Simulation summary

When Ni2Ca3Sr2 [No. 12] (on the lattice of Sr2Ca3Pt2) is calculated with DFT (PBEsol), the bulk modulus is 25 GPa.
We ran MACE-MPA-0 (machine-learned potential) on Mn2Ge [No. 189] (remark: doubtful: it relaxed to a cell whose proportions differ from the given one's by over 8%) and found that its bulk modulus is 99 GPa.
When Mg2ScN [R-3m] (on the lattice of Mg2InN) is calculated with HSE06 hybrid DFT, the bulk modulus is 73 GPa.
When Cd2RhV5 [No. 115] is calculated with MACE-MPA-0 (machine-learned potential), the bulk modulus is 141 GPa.